Computed values

crystal	space group	functional	result	measured
DyI3	R-3	rev-vdW-DF2	E_f -1.4 eV/atom	formation enthalpy = -620.5 kJ/mol, or -1.608 eV/atom (298 K)
Bi₂MnO₄	P2₁, No. 4	HSE06	calculated band-gap energy 2.4 eV	-